Calculated properties

formula	symmetry	system	functional	remark	result
Ta2Mo2CN	P2/m	-	revPBE	-	density of states within about 0.4 eV of the Fermi energy 0.501 states/eV per atom
AlVSe2S2	Pm	1 + 1 superlattice	PBE+D3(BJ)	-	volumetric mass density 4.371 g cm⁻³; average nearest-neighbor distance 2.374 Å; unit cell dimension a 5.762 Å; length of lattice vector b 3.287 Å; c 6.017 Å; β angle of the conventional unit cell 90.56 degrees
GeC	-	isolated sheet, 2L, θ = 0°, C-over-hollow registry	GFN1-xTB (tight binding)	-	adhesion energy between the two layers 0.169 J m-2
MnCuCdIn	P4mm, #99	-	r2SCAN meta-GGA	doubtful: it includes the strain energy of another functional's geometry	E_f 0.06 eV per atom
ordered In0.5Ga0.5S	-	isolated sheet	HSE06@PBE	doubtful	electron affinity χ 4.27 eV
SnPbSSe	P3m1	4 + 4 superlattice	GGA-PBEsol	-	volumetric mass density 6.773 g cm⁻³; average nearest-neighbor distance 2.858 Å; unit cell dimension a 4.069 Å; c 29.89 Å; average nearest-neighbor distance around Pb (CN = 6) 3.035 Å; average nearest-neighbor distance around Sn (CN = 6) 2.980 Å
Hf4CN	I-4m2	-	GGA-PBE	doubtful: it includes the strain energy of another functional's geometry	E_f -0.92 eV per atom
infinite-layer CaFeO2	P4/mmm, #123	-	revPBE	-	magnetic moment per atom 0.72 μB per atom
matlockite-type BaFI	-	-	GGA-PBE	-	computed energy gap 4.06 eV
FeCuNi2	P2/m, #10	-	RPBE	-	magnetic moment per atom 1.00 μB per atom
ordered CdSe0.5Te0.5	P3m1, #156	-	MS2	-	E_f -0.47 eV per atom
MoSe2	-	isolated sheet, bilayer, 180° twist, Se above a hollow site	r2SCAN+rVV10	-	computed energy gap 1.30 eV